Calculated properties

An ordered monolayer of the silanetriol C6H8O3Si (O-H* + R-Si(OH)3 → O-Si(OH)2R* + H2O, R = phenyl) on α-cristobalite SiO2(101) with 4.9 single silanols per nm² was studied in r²SCAN+rVV10 on rev-vdW-DF2 geometries (remark: not checked against measurements; the silanes aren't cross-linked; a small difference, which magnifies errors; at one density or more, includes a rearrangement of the surface), where its grafting energy per additional molecule between grafting densities of 2.45 and 4.90 nm⁻² (negative = favourable) equals -0.8 eV. Within optB88-vdW on rev-vdW-DF2 geometries, an ordered monolayer of the thiol C12H26S (R-SH → RS* + H*, R = dodecyl, H* on a surface anion) on bare α-Al2O3(0001) (remark: not checked against measurements; a small difference, which magnifies errors) is found to have a grafting energy per additional molecule between grafting densities of 2.56 and 3.41 nm⁻² (negative = favourable) of -2.8 eV and a grafting energy per additional molecule between grafting densities of 3.41 and 5.11 nm⁻² (negative = favourable) of -2.8 eV.